| compound | space group | case | method | result |
|---|---|---|---|---|
| Al5InN6 | C2/m | - | PBEsol | cell volume per atom 9.1 Å³ per atom |
| Ta₂Hf₃S₆Se₄ | P3m1 | - | LDA | density of states within about 0.4 eV of the Fermi energy 0.311 states/eV per atom |
| InGaAs₂ (indium gallium arsenide) | R3m | -1.5% biaxial strain in the (0001) plane | PBE | cell volume per atom 26.1 Å³ per atom |
| CaPbS₂ (calcium lead sulfide) | P4/mmm | - | PET-OMAD-S (machine-learned potential) | modulus of rigidity (Hill average) 31.32 GPa; E_Hill 79.32 GPa; elastic modulus C11 96.90 GPa; elastic modulus C12 54.03 GPa; elastic modulus C13 17.43 GPa; elastic modulus C33 137.2 GPa |